Calculated properties

Sr2SnO4 (P42/ncm), Ti substituting for Sn, 1 in 4 / r2SCAN / substitution energy E$_{sub}$ -4.77 eV
(1 0 1)-oriented tetragonal ScZr$_{2}$Zn$_{3}$ surface (P4/mmm, No. 123), 12.4 Å film / r2SCAN / specific surface energy 1.85 J m-2
orthorhombic SnIn$_{2}$GeP$_{4}$ (Fmm2, No. 42), neutral P-site vacancy (site 1 of 2), 32-atom cell / r2SCAN / average DOS within approximately ±0.4 eV of the Fermi level 0.139 states/eV per atom
orthorhombic La$_{2}$Ni$_{3}$PtGe$_{4}$ (C222, No. 21), substitutional Si impurity at the Ge site (site 1 of 3), 1 in 12 / PBEsol / substitution energy E$_{sub}$ -0.23 eV
tetragonal Sc$_{2}$TiSnN (P4/mmm, No. 123) / PBEsol+DMFT / highest long-lived on-site d-electron moment in the paramagnetic (PM) phase 0.510 Bohr magnetons / max. instantaneous d moment 1.642 Bohr magnetons
monoclinic Mg$_{2}$ZnCdTeSe$_{3}$ (Cm, No. 8) / r2SCAN / average distance from Te to its 4 nearest neighbors 2.718 Å
(1 0 0)-oriented monoclinic Ta$_{5}$Mo surface (C2/m, No. 12), 4.9 Å film / EAM (force field) / specific surface energy 2.48 J m-2
(1 1 0)-oriented tetragonal Ta$_{3}$NbMo$_{2}$ surface (P4/mmm, No. 123), 6.8 Å film / vdW-DF-cx (remark: doubtful) / average DOS within approximately ±0.2 eV of the Fermi level 1.043 states/eV per atom
orthorhombic Zr$_{3}$AlS (Cmcm, No. 63), neutral Al-on-S antisite defect, 30-atom cell, from the pure elements / r2SCAN+SOC (remark: doubtful: it includes the strain energy of another functional's geometry) / ΔE$_{f}$ 5.04 eV
(11$\bar{2}$0)-oriented trigonal VHfNbC$_{3}$ surface (P3m1, No. 156), 9.4 Å film / HSE12s / theoretical energy gap 0.00 eV
stannite copper zinc germanium sulfide, iron dopant on a copper site, sublattice concentration 1/10 / r2SCAN / substitution energy E$_{sub}$ 0.56 eV
monoclinic BiAs$_{3}$Se$_{6}$ (P2$_{1}$/m, No. 11) / PET-OMAD-S (machine-learned potential) / average volume per atom 24.5 A^3/atom
(1 0 0)-oriented tetragonal AuSn$_{5}$P$_{4}$ surface (I4/mmm, No. 139), 7.8 Å film / HSE06 (remark: doubtful: it includes the strain energy of another functional's geometry) / specific surface energy 0.45 J m-2
(0 1 0)-oriented monoclinic Ca$_{2}$Ga$_{3}$Al surface (Cm, No. 8), 4.5 Å film / PBEsol (remark: doubtful) / average DOS within approximately ±0.2 eV of the Fermi level 0.888 states/eV per atom
(0 1 0)-oriented orthorhombic Ga$_{2}$AlPAs$_{2}$ surface (Imm2, No. 44), 7.9 Å film / HSE06@PBE / theoretical energy gap 1.78 eV
CaCuAs (I41md) / PBEsol / elastic constant C$_{33}$ 167.6 GPa / elastic constant C$_{44}$ 35.67 GPa / VRH Poisson's ratio 0.275 / polycrystalline longitudinal elastic wave velocity v$_{l}$ 4.976 km s⁻¹ / shear sound speed (polycrystalline) 2.771 km s⁻¹ / Debye characteristic temperature from elastic data 340.6 K
monoclinic Cd$_{6}$SSe$_{4}$Te (Cm, No. 8), neutral Cd-site vacancy (site 2 of 6), 36-atom cell, from the pure elements / r2SCAN / ΔE$_{f}$ 3.52 eV
trigonal HfPt$_{2}$S$_{3}$Se$_{3}$ (P3m1, No. 156), substitutional Bi impurity at the Se site (site 2 of 3), 1 in 12 / LDA (remark: doubtful) / total spin moment per cell 0.016 Bohr magnetons / highest spin moment of any atom 0.003 Bohr magnetons
(1 0 0)-oriented tetragonal MgMnSi surface (P4/nmm, No. 129), 3.8 Å film / PBEsol / average DOS within approximately ±0.2 eV of the Fermi level 0.789 states/eV per atom / DOS spin polarization near E$_{F}$ -44.54 % / highest spin moment of any atom 2.695 Bohr magnetons
Zr2RuZn (P4/mmm), (110) surface, 9.2 Å film / r2SCAN+D3(BJ)-ATM / average DOS within approximately ±0.2 eV of the Fermi level 0.575 states/eV per atom
cubic ScZrIrAg (F$\bar{4}$3m, No. 216), neutral Zr-on-Ag antisite defect, 32-atom cell / optB86b-vdW / average DOS within approximately ±0.4 eV of the Fermi level 0.813 states/eV per atom
orthorhombic WIrRh$_{2}$ (Amm2, No. 38), substitutional Nb impurity at the W site (site 2 of 2), 1 in 8 / PBEsol / average DOS within approximately ±0.4 eV of the Fermi level 0.633 states/eV per atom
MgHg3Te4 (R3m), (11-20) surface, 9.2 Å film / PBEsol+D3(BJ) / electron affinity χ 3.88 eV
monoclinic LaPd$_{4}$Zn$_{8}$ (C2/m, No. 12), substitutional Cd impurity at the Zn site (14-fold site), 1 in 16 / r2SCAN+rVV10 / average DOS within approximately ±0.4 eV of the Fermi level 0.424 states/eV per atom